Simulation summary

| Crystal | Symmetry | Theory | Calculated energy band gap [eV] | measured |
|---|---|---|---|---|
| CuAlGeSe4 | I-4 | GW (G0W0 from r²SCAN) | 2.1 | CuAlGeSe4 (tetragonal): band gap 2.25 eV |